DFT results

Task: estimate the DFT-r2SCAN result for AgPuF6 (R-3).
Answer: site moments (Ag) -0.11 μB and site moments (Pu) 2.79 μB

Q: What does DFT-r2SCAN give for MnFe14Al (Cmmm)?
A: The site moments (Mn) is 3.13 μB and the site moments (Al) is -0.17 μB.